{"formula": "Ba2LaWO6", "sg": "P2_1/c", "xc": "r2SCAN+U shifted to the HSE06 gap", "calculated excess of the optical onset over the energy gap [eV]": 0.72, "photon energy at which the direct absorption coefficient reaches 10 μm⁻¹ [eV]": 1.67, "absorption coefficient at 589 nm from direct transitions [per μm]": 0.070, "limiting efficiency of a 0.5-micrometre-thick solar cell based on the direct absorption spectrum [%]": 7.8}